Simulation summary

Formula, Symmetry, Functional, Result
Fe₆OF₁₁, "Cm, No. 8", HSE06 hybrid DFT, maximum absolute site-projected moment within Fe spheres 3.87 μB; maximum absolute site-projected moment within O spheres 0.24 μB
TlMoO₂F₃, "Imma, No. 74", r2SCAN+rVV10, hole effective mass along the a axis 1.4 m_e; effective mass of holes in the b direction 3.2 m_e; hole effective mass along [001] 3.6 m_e
Pd-Cu-Au compound PdCu₄Au₅, "P4/mmm, No. 123", r2SCAN meta-GGA, interband part of Im ε(ω) at a photon energy of 0.5 eV 71; interband part of Im ε(ω) at a photon energy of 0.75 eV 24; interband part of Im ε(ω) at a photon energy of 1 eV 14; interband part of Im ε(ω) at a photon energy of 1.25 eV 11; interband part of Im ε(ω) at a photon energy of 1.5 eV 9.4; interband part of Im ε(ω) at a photon energy of 2 eV 9.2
C₁₇H₁₇N₃O₄, "P1, No. 1", r2SCAN+rVV10 shifted to the HSE06 gap, long-wavelength index of refraction 1.81; electronic part of the relative permittivity (εel) 3.28; real part of the complex refractive index at 589 nm 1.87; double refraction at long wavelengths 0.465; double refraction for 589 nm light 0.538; Abbe number (νd) 18
C₉H₁₆BNS, "Cc, No. 9", r2SCAN+rVV10, energy above the convex hull 165 meV atom⁻¹; atomisation energy per atom 4.44 eV atom⁻¹; crystal density 1.19 g/cm^3
PbUBr6, C2/c, r2SCAN+rVV10, effective mass of holes in the b direction 37 m_e
Sb₂O₂S, "P2₁/m, No. 11", r2SCAN+rVV10 shifted to the HSE06 gap, direct absorption onset at α = 1 μm⁻¹ 3.06 eV; calculated absorption onset relative to the band gap 0.09 eV; direct absorption onset at α = 10 μm⁻¹ 3.78 eV; α_dir(589 nm) 0.00 per μm; maximum theoretical PV efficiency for a 0.5-micrometer-thick absorber (direct absorption only) 3.7 %
La-Ag-Al compound La₂Ag₇Al₃, "P2/m, No. 10", r2SCAN meta-GGA, bulk elastic modulus 88 GPa
Sr₂AuSi (strontium gold silicide), "Amm2, No. 38", r2SCAN meta-GGA, interband part of Im ε(ω) at a photon energy of 0.5 eV 21; interband part of Im ε(ω) at a photon energy of 0.75 eV 13; interband part of Im ε(ω) at a photon energy of 1 eV 11; interband part of Im ε(ω) at a photon energy of 1.25 eV 18; interband part of Im ε(ω) at a photon energy of 1.5 eV 16; interband part of Im ε(ω) at a photon energy of 2 eV 13
UGeSe, "I4/mmm, No. 139", r2SCAN meta-GGA, ⟨q_Bader⟩(U) 1.69 e; ⟨q_Bader⟩(Ge) -0.60 e; ⟨q_Bader⟩(Se) -1.10 e
K₂LiAlP₂ (potassium lithium aluminum phosphide), "Ibam, No. 72", r2SCAN + spin-orbit coupling, SOC-corrected r2SCAN band gap 2.28 eV
Rb3AgPd2F9, P-3m1, r2SCAN meta-GGA, cell volume per atom 16 Å³/atom
Ba3SrAu3, P21/m, r2SCAN meta-GGA, "5p orbital population per Ba atom (occupied states) 6.0; barium 5p band centre (filled states only, Fermi level at zero) -14.45 eV; 5d orbital population per Au atom (occupied states) 9.9; gold 5d band centre (filled states only, Fermi level at zero) -4.77 eV"
YRuIrGe2, I-4m2, r2SCAN meta-GGA, "4d orbital population per Y atom (occupied states) 2.0; yttrium 4d band centre (filled states only, Fermi level at zero) -2.82 eV; 4d orbital population per Ru atom (occupied states) 7.5; ruthenium 4d band centre (filled states only, Fermi level at zero) -2.44 eV; 5d orbital population per Ir atom (occupied states) 8.1; iridium 5d band centre (filled states only, Fermi level at zero) -3.27 eV"
NaTlF₄ (sodium thallium fluoride), "P3₁21, No. 152", r2SCAN meta-GGA, electron effective mass m* 0.57 m_e
BaEuZnTe₃ (barium europium zinc telluride), "Cmcm, No. 63", r2SCAN+U, mean combined spin moment of each Eu atom and the polarization it induces 6.96 μB
Pa-Ru-Au compound PaRu₂Au, "P4/mmm, No. 123", r2SCAN meta-GGA, m(Pa) -0.09 μB; m(Ru) 0.30 μB; m(Au) 0.04 μB
Sr₃Mg₂As₄ (strontium magnesium arsenide), "C2/m, No. 12", r2SCAN+rVV10, ⟨q_Bader⟩(Sr) 1.42 e; ⟨q_Bader⟩(Mg) 1.57 e; ⟨q_Bader⟩(As) -1.85 e
SrSnAs (strontium tin arsenide), "P4/nmm, No. 129", r2SCAN+rVV10, Sr 4d contribution to N(EF) in states per eV per Sr atom 0.11; Sn 5s contribution to N(EF) in states per eV per Sn atom 0.047; Sn 5p contribution to N(EF) in states per eV per Sn atom 0.36; As 4s contribution to N(EF) in states per eV per As atom 0.003; As 4p contribution to N(EF) in states per eV per As atom 0.32
Cs₂KGa₃F₁₂ (cesium potassium gallium fluoride), "R3̄m, No. 166", r2SCAN shifted to the HSE06 gap, long-wavelength index of refraction 1.45; electronic part of the relative permittivity (εel) 2.10; real part of the complex refractive index at 589 nm 1.46; double refraction at long wavelengths 0.011; double refraction for 589 nm light 0.012; Abbe number (νd) 97
C₇H₇CuNO₆, "C2/c, No. 15", r2SCAN+rVV10, E_f -0.6 eV atom⁻¹
C6H7ClN4O2, C2/c, r2SCAN+rVV10, first-neighbor distance r(C–H) 1.08 angstrom; first-neighbor distance r(O–N) 1.23 angstrom; first-neighbor distance r(C–N) 1.30 angstrom; smallest carbon–carbon separation d_min 1.40 angstrom; first-neighbor distance r(C–Cl) 1.72 angstrom
Sc₄BCl₆, "Pbam, No. 55", r2SCAN meta-GGA, E_f -2.0 eV atom⁻¹
BaSn2O3, C2, r2SCAN meta-GGA, elastic tensor component C44 8.6 GPa; elastic tensor component C55 15.2 GPa; elastic tensor component C66 17.6 GPa; elastic tensor component C15 -3.8 GPa; elastic tensor component C25 1.5 GPa; elastic tensor component C35 -1.4 GPa